Computed values

## cubic boron nitride, H–C complex (Hᵢ–C_N), charge 0, Cs symmetry
r²SCAN results
length of the defect's H-C bond: 1.070 angstrom
total magnetic moment (spin contribution): 0 μB